First-principles data

formula, system, method, remark, result
an O vacancy with 2 N in place of 2 O beside it near the interface of amorphous HfO2 on amorphous In3GaZn2O8, 0.5 Å into the amorphous In3GaZn2O8 from interface 1, r2SCAN, one site in one model; a metastable level in HSE06; the glass itself may hold the carrier; the defect moves or rebonds away from this site; a nearby site is lower; a lower state of another sort isn't counted; includes a wider rearrangement of the stack; the same calculation in HSE06 missed its lab check, "E_t − E_v (+4/+3), a-In₃GaZn₂O₈ 0.76 eV"
an O vacancy near the interface of amorphous Al2O3 on amorphous In3GaZn2O8, "3.2 Å into the amorphous Al2O3 from interface 1, at a site bonded to 3 Al", r2SCAN, one site in one model; one charge is only metastable; not converged with the cell's size; a lower structure may be missing; the same calculation in HSE06 missed its lab check, "E_t − E_v (+2/+1), a-In₃GaZn₂O₈ 3.50 eV; E_t − E_v (+2/0), a-In₃GaZn₂O₈ 2.70 eV"